{"formula": "Li2RhScO4", "sg": "No. 164", "xc": "AM05", "electron effective mass m* [m_e]": 1.04}
{"formula": "CdInAlO4", "sg": "No. 160", "case": "+1.6% biaxial strain in (11-20), no Poisson relaxation", "xc": "revPBE+D3", "electron effective mass m* [m_e]": 0.22}
{"formula": "ordered MoSe1.25S0.75", "sg": "No. 8", "xc": "LAK", "remark": "doubtful", "electron effective mass m* [m_e]": 0.68}
{"formula": "ordered RbCl0.75Br0.25", "sg": "No. 47", "xc": "LDA", "electron effective mass m* [m_e]": 0.33}
{"formula": "ordered Sn0.5Si0.5S2", "sg": "No. 10", "xc": "LDA", "electron effective mass m* [m_e]": 0.27}
{"formula": "K2PbSnICl5", "sg": "No. 47", "xc": "PBE", "electron effective mass m* [m_e]": 0.26}
{"formula": "InAl4Sb5", "sg": "Cm", "xc": "PBEsol", "remark": "doubtful", "electron effective mass m* [m_e]": 0.17}
{"formula": "ordered Ge1.5Si1.5N4", "sg": "No. 6", "case": "-1.5% (001) biaxial strain", "xc": "SCAN", "electron effective mass m* [m_e]": 0.37}